DFT results

According to vdW-DF3-opt1, PbCdAg2S2Se2 [Fmm2, no. 42] (remark: doubtful: it includes the strain energy of another functional's geometry) has a formation energy of -0.24 eV/atom.
According to r²SCAN, V3IrPt2 [C2/m] has an average distance from the Pt site to its 12 nearest neighbors of 2.699 Å.
At the HSE12+SOC level, In3Nb2HfTi6 [Cmmm, no. 65] (-2.4% equibiaxial strain in (001)) shows a calculated band gap of 0.00 eV.
At the r²SCAN level, ordered Sn0.5Ge0.5Si4C [Cm, no. 8] shows a formation energy of 0.40 eV/atom.